* unsupported (101) slab of rutile GeO2 (space group P42/mnm) containing 6 cation layers, 2×1 supercell, 2 HCl adsorbed on each surface per 46 Å² cell: one-shot HSE06 on r²SCAN+rVV10 orbitals and geometries (remark: this method missed its lab check; sensitive to the arrangement of H; the k-mesh can miss a band edge) ionisation potential from the bulk valence band maximum averaged over the two faces 8.93 eV
* m-hafnium dioxide, Ir atom occupying a Hf lattice site (IrHf), total magnetization (μB): 0 for q = -5, 1 for q = -6, metastable minimum for q = -5: HISS (remark: the same atoms are lower as another defect; an unsure charge correction; such barriers missed their lab check, and real ones can be far lower) electron capture barrier E_b (classical, CCD, initial charge state q = -5) 0.32 eV
* BPSG (Si28B6P4O75 model, Si:B:P = 14:3:2), reaction P=O + NH3 → P(NH2)-OH of one molecule with one P=O bond, mean value for 3 representative bonds: r²SCAN+rVV10 (remark: this method missed its lab check on reaction energies; the glass is a bond-switching model) reaction energy relative to the gas-phase molecule and the pristine glass (negative = exothermic) 0.63 eV
* clean Si(001)-(2×1) surface with a nearby Ga atom in the nearest equivalent top site without a bond to the reaction site, reaction AsH3(g) → AsH2* + H* (dissociative adsorption) at the two atoms of one dimer (bare Si and bare Si), periodic surface cell, 2.36 nm²: HSE06-D3(BJ)//r²SCAN+rVV10 (remark: not checked against measurements) reactant adsorption energy (negative if bound) -1.08 eV, energy of reaction, from isolated reactants to product -2.60 eV
* bulk PdCl2 [Pnnm], etch reaction PdCl2(s) + 2 NH3(g) → PdCl2(NH3)2(g): HSE06-D3(BJ)//r²SCAN+rVV10 (remark: only r2SCAN+rVV10 has a lab check's verdict) total reaction energy per atom removed -0.67 eV
* Ni-site S at the (011) twin boundary in NiSi (MnP structure type), substitutional at the most compressed Ni site, one solute per 0.66 nm²: DFT (r2SCAN) (remark: not checked against measurements) segregation energy relative to a substitutional site in bulk NiSi (negative = favorable segregation) 0.13 eV
* Ir_W in free-standing monolayer 2H-WS2: rev-vdW-DF2 (remark: such values missed their lab check) (2+/+) defect level above the top of the valence band -0.52 eV, (2+/+) defect level below the bottom of the conduction band 2.38 eV, ε(+2/+1) vs. vacuum -6.45 eV, (+/0) defect level above the top of the valence band 0.53 eV, (+/0) defect level below the bottom of the conduction band 1.33 eV, ε(+1/0) vs. vacuum -5.40 eV
* t-phase HfO2 (space group P42/nmc) with 6.25 cation% Ti, ε_xx = ε_yy = -1% referred to the polar phase's (111) plane, this phase's own lowest-energy orientation, one SQS realization, Hf30Ti2O64: r²SCAN+rVV10 (remark: this method missed its lab check; the tetragonal cell is distorted, and is tetragonal only on average; linear only in small fields) tr(ε^S)/3 (static, relative) 35.2, static permittivity normal to the film at fixed strain, with its fourfold axis at about 55° to the film's normal 31.0, ε_min^S (static, smallest principal value) 18.2, median principal value of the static relative permittivity tensor, constant strain 36.4, highest principal component of the static clamped-strain permittivity 51.1
* amorphous oxide with a metal composition of In:Ga:Zn = 3:2:1, O atom (bonded to 1 In and 2 Ga; 3.62 Å from the defect) at an O vacancy holding two H (charge +2; as one H on metal and a hydroxyl; the missing O was bonded to 2 In and 1 Zn; nearest metals In at 1.9 Å, Zn at 2.3 Å, In at 2.6 Å, Ga at 2.9 Å and Ga at 3.3 Å): DFT (r2SCAN) (remark: not checked against measurements; a learned potential made the glass; without the cell's charged background, about 0.2 eV higher per unit of positive charge; with the core hole its sign may differ) initial-state chemical shift of the O 1s binding energy from its mean in the defect-free film -0.47 eV, O 1s binding energy shift in the initial-state approximation, relative to the same atom without the defect 0.01 eV
* free pair of neutral sulfur and rubidium atoms, lowest state found, classical two-body scattering using the repulsive portion of V(R), COM collision energy: scalar-relativistic r²SCAN (remark: not checked against measurements) transport cross-section σ_tr at E = 100 eV 4.06 Å², transport cross-section σ_tr at E = 300 eV 2.38 Å², transport cross-section σ_tr at E = 1000 eV 1.13 Å², transport cross-section σ_tr at E = 3000 eV 0.533 Å²
* oxygen vacancy in amorphous gallium–zinc oxide (Ga:Zn atomic ratio 1:5), realization no. 1 of the 150-atom cell: HSE06 (relaxed in HSE06) + transition-state theory with r²SCAN prefactors (remark: a learned potential made the glass; not checked against measurements; the highest saddle's energy is only estimated) log10 D (cm²/s) at 100 °C, q = +2 -21.5, log10 D (cm²/s) at 200 °C, q = +2 -17.3, log10 D (cm²/s) at 300 °C, q = +2 -14.6, log10 D (cm²/s) at 400 °C, q = +2 -12.6
* gas-phase dissociation CF3COMe → CF3 + CH3CO, parent molecule: 1,1,1-trifluoroacetone: PBE0-D3(BJ)//ωB97X-D3(BJ) (remark: not checked against measurements) bond dissociation energy (BDE) at 0 K 3.44 eV